Ti₃SiC₄ (P4̄3m) / PET-OMat-S (machine-learned potential) / lowest optical phonon at the zone centre (negative if imaginary): 209.3 cm⁻¹
FeMoPBi (P3m1) / DFT (LDA) / net magnetic moment: 0.00 μB per atom
KNbO3 (P4mm) / SCAN / energy relative to the Pm-3m structure: -5.49 meV/atom
rutile HfO₂ / DFT (LDA) (remark: doubtful: it includes the strain energy of another functional's geometry) / formation energy: -3.82 eV per atom [expt.: HfO2 (monoclinic, P21/c): formation enthalpy = -3.8457 eV/atom (298 K)]
WNi2Al (Fm-3m) / EAM (force field) / volume: 13.7 Å³ per atom
ordered HgS₀.₆Te₀.₄ (R3m) / Stillinger-Weber (force field) / lowest optical phonon at the zone centre (negative if imaginary): 24.53 cm⁻¹
ScGaTa2O8 (Imm2), at 10 GPa / PET-OMat-S (machine-learned potential) / volume: 11.2 Å³ per atom
InGaAl₄P₆ (C222), uniaxial strain ε = +1.5% along [010] / DFT-PBEsol (remark: doubtful) / mean electron effective mass: 0.36 electron masses
WTa3O8 (Pmmm) / PW91 / density of states within about 0.4 eV of the Fermi level: 0.436 states/eV per atom
ordered K₀.₅Li₀.₅AuS (Amm2) / PBE+D3(BJ) / formation energy: -0.66 eV per atom
RuCoSi2 (P21) / MACE-MPA-0 (machine-learned potential) / formation energy: -0.62 eV per atom
InB3P2Sb2 (Pm) / DFT-PBE / mean distance from the B site to its 4 nearest neighbours: 2.110 Å
NbSe2Br2 (C2/m), +3.6% biaxial strain in the (001) plane / r2SCAN+D3(BJ)-ATM / mean electron effective mass: 0.60 electron masses
TeMoO6 (P4mm) / hybrid DFT (HSE06) / theoretical smallest direct gap: 2.482 eV
CoFe (Cm) / DFT-PBEsol / net magnetic moment: 2.16 μB per atom [expt.: CoFe (ordered CsCl type, Pm-3m): saturation moment per atom = 2.5 μB (298 K, atomically ordered, approximate value)]
ordered Ga₀.₂₅Al₀.₇₅N (Cm), -2.25% isotropic strain within the (001) plane / DFT-PBEsol / volume: 10.4 Å³ per atom